First-principles data

r²SCAN+rVV10 predicts that a free-standing (110) film of 8 cation layers cut from zinc blende (F-43m) ZnO (indices in the a, b, c = 4.5, 4.5, 4.5 Å setting, adsorbate-free) (remark: not checked against measurements) has a surface stress σs parallel to the 3.21 Å side of the cell (+ tensile, − compressive) of -1.48 N/m, a diagonal component of the surface stress tensor perpendicular to the 3.21 Å lattice vector (tension taken as positive) of -0.09 N/m and a magnitude of the surface shear stress along the 3.21 Å cell edge of 0.00 N/m.